Computed values

## BaSiTe3 (space group P-1), (100) surface, 16.9 Å film
r2SCAN results
ionization energy: 4.85 eV

## ZnAu2PtSc4 (space group R-3m, #166), gallium incorporated on the platinum sublattice (Ga(Pt)), 1 in every 4 substituted
LDA (VWN) results
density of states within about 0.4 eV of the Fermi level: 0.805 states/eV per atom

## NbTe3 (space group Cmcm, #63), nanosheet, 2 monolayers
mBEEF results
work function: 5.14 eV

## GaRhRuZr (space group F-43m, #216), (110)-oriented surface, 11.0 Å thick
PBEsol results
work function: 4.26 eV

## rhenium ditelluride (space group P-1, #2), nanosheet, 1-layer
HSE06+D3 results
calculated band gap: 1.51 eV

## V4AgTe8 (space group I-4m2), neutral Ag-on-Te antisite (4-fold site), 26-atom cell, from the pure elements
PBEsol results
formation energy: 1.80 eV

## InSr3O (space group P63/mmc, #194)
PBEsol results
lowest optical phonon at the zone centre (negative if imaginary): 21.56 cm⁻¹

## PtFeTi2Sb2 (space group I-42d, #122), (110)-oriented surface, 4.3 Å thick
PBEsol results
remark: doubtful: the gap is so narrow that the bands may be crossed or inverted
calculated smallest direct gap: 0.103 eV

## andalusite (Al2SiO5), silver incorporated on the aluminum sublattice (Ag(Al)) (6-fold site), 1 in every 8 substituted
HSE06 results
calculated widest gap near the Fermi level: 3.256 eV
calculated gap between filled and empty levels: 2.398 eV
experiment: undoped Al2SiO5 (andalusite, Pnnm): band gap = 9.2 eV (300 K, normal-incidence specular reflectance)

## GaPdCoTi (space group I-4m2, #119), neutral titanium-on-palladium antisite defect (Ti(Pd)), cell size N_atoms = 32
r2SCAN results
density of states within about 0.4 eV of the Fermi level: 0.532 states/eV per atom

## Ti3ZrGe3Si5 (space group P2, #3), aluminum incorporated on the germanium sublattice (Al(Ge)) (next to 2 Ge, 7 Si, 3 Ti and 2 Zr), 1 in every 9 substituted
r2SCAN results
substitution energy: 0.21 eV

## CuMoTiHf (space group P4mm, #99), neutral molybdenum-on-hafnium antisite defect (Mo(Hf)), relative to the pure elements, supercell of 32 atoms
optB88-vdW results
remark: doubtful: it includes the strain energy of another functional's geometry
formation energy: 0.78 eV

## YBaP2O8 (space group P-3m1, #164), chlorine incorporated on the oxygen sublattice (Cl(O)) (1-fold site), 1 in every 24 substituted
HSE06 results
substitution energy: -1.62 eV

## Hg2CdTe3 (space group F222, #22), (110)-oriented surface, 6.0 Å thick
LDA results
remark: doubtful: it includes the strain energy of another functional's geometry
surface energy: 0.14 J/m²

## Sr4Ca4Si3Ge (space group I4mm)
LDA results
remark: doubtful: the gap is so narrow that the bands may be inverted
electron effective mass: 0.32 electron masses

## InAgZr2 (space group P4/mmm, #123)
v2-sregTM results
density of states within about 0.4 eV of the Fermi level: 0.816 states/eV per atom

## BiInMg14 (space group P-6m2, #187), lithium incorporated on the magnesium sublattice (Li(Mg)) (next to 1 Bi, 1 In and 10 Mg), 1 in every 42 substituted
PBEsol results
remark: doubtful
density of states within about 0.4 eV of the Fermi level: 0.415 states/eV per atom

## V5Mo2 (space group C2/m)
PBEsol results
bulk modulus: 220 GPa

## V3AlC2 (space group P63/mmc), neutral Al-on-V antisite (3-fold site), 48-atom cell, from the pure elements
MACE-MPA-0 (machine-learned potential) results
formation energy: 2.03 eV

## CaAg2S2 (space group P-3m1), (10-11) surface, 9.5 Å film
r2SCAN results
surface energy: 0.39 J/m²

## RuLiO3 (space group R3c, #161)
PBEsol results
lattice constant a: 4.993 Å
lattice constant c: 13.13 Å
density: 5.484 g/cm³
mean distance to the nearest neighbour: 1.912 Å
shortest distance between two atoms: 1.911 Å

## YRh4Ga6 (space group P-6m2), Pt substituting for Rh (9-fold site), 1 in 12
HSE06 results
density of states within about 0.4 eV of the Fermi level: 0.295 states/eV per atom

## VKCs2Cl6 (space group Fm-3m, #225), chromium incorporated on the vanadium sublattice (Cr(V)), 1 in every 4 substituted
PBEsol+DMFT results
largest lasting moment of a d shell in the paramagnet: 3.016 μB
largest instantaneous moment of a d shell: 3.167 μB

## Cs2Ti2TeSe3 (space group P1)
PBEsol+DMFT results
remark: doubtful: the run may have ended in a false, metastable or unconverged electronic or spin state
largest lasting moment of a d shell in the paramagnet: 0.959 μB
largest instantaneous moment of a d shell: 1.676 μB